First-principles data

compound & system & theory & remark & result \\
\hline
gas-phase dissociative electron attachment e⁻ + SnMe2(iPr) → SnMe2⁻ + iPr & - & CCSD(T)//ωB97X-D3(BJ) & not checked against measurements & thermochemical onset at 0 K 0.62 eV \\
uncovered (111) face of rhodium & surface Rh atom (bonded to 9 Rh, and to C and 2 Co of the adsorbate; 0.1 Å above the adsorbate-free surface's top heavy atom) beside intact adsorbed dicobalt hexacarbonyl tert-butylacetylene, adsorbed at a surface density of 1.01 × 10¹⁴ per cm² & r²SCAN ΔSCF on r²SCAN+rVV10 geometries & its lab check passed, but had no case like this; partly dissociated, with a bond stretched by over 18%; at best metastable, as a reacted form is lower & Rh 3d5/2 binding energy (referenced to the Fermi level, calibrated to one measured line) 307.30 eV; ΔBE(Rh 3d5/2) vs. the substrate peak 0.08 eV; initial-state Rh 3d5/2 chemical shift referenced to the substrate signal -0.09 eV; final-state relaxation term in BE(Rh 3d5/2) − BE(substrate Rh 3d5/2) 0.17 eV \\